Calculated properties

Compound & Symmetry & Case & experiment & Functional & Result \\
\hline
AlTiO3 & No. 161 & - & - & r²SCAN & electronic density of states near the Fermi level (within about 0.2 eV) 0.534 states/eV per atom; electron spin polarization in an energy window around E_F 100 %; largest on-site spin moment 0.713 μB \\
B1 quicklime(110) & - & film thickness 5.1 Å & CaO (Fm-3m): electron affinity 0.8 eV (approximate) & PBE+D3(BJ) & EA 1.90 eV \\
β-gallium(III) selenide(010) & - & film thickness 5.8 Å & - & HSE06@PBE & EA 3.84 eV \\
MgAl2 & Cmmm & (010) surface, 18.9 Å film & - & PBE & average nearest-neighbor distance 2.906 Å; extent of the slab's atomic coordinates along the surface normal 17.12 Å; shortest interatomic contact 2.829 Å \\